LaCuS2 [P21/c, no. 14]
functional: r²SCAN
εs: 18

rhombohedral WS2, hole transport
functional: r2SCAN+SOC
remark: The undoped crystal's own electrons and holes change the coefficient by 10 μV/K or more up to 10¹⁸ per cm³ at 900 K, and the second set's often at heavier doping and lower temperature too. Those values hang on the gap, and on giving electrons and holes the same relaxation time. r2SCAN usually makes a gap too narrow. HSE06 gives these bands a gap of 1.45 eV
maximum power factor per unit relaxation time (PF/τ) for Seebeck magnitudes ≥ 100 μV/K at 300 K: 3.4 ×10¹⁰ W/(m K² s)
maximum power factor per unit relaxation time (PF/τ) for Seebeck magnitudes ≥ 100 μV/K at 600 K: 9.6 ×10¹⁰ W/(m K² s)
maximum power factor per unit relaxation time (PF/τ) for Seebeck magnitudes ≥ 100 μV/K at 900 K: 22 ×10¹⁰ W/(m K² s)

SrMgGe [P4/nmm]
functional: r²SCAN
remark: may be too low, without LO-TO splitting
maximum phonon frequency: 286 1/cm

Cd8Te7Se [F-43m, no. 216]
functional: r2SCAN and r2SCAN+rVV10
ε∞: 7.42
phonon contribution to the static permittivity: 3.06
refractive index n: 2.72
Δn: 0.000
sub-bandgap reflectance: 0.214
electronic dipole polarizability: 88.0 Å³ per formula unit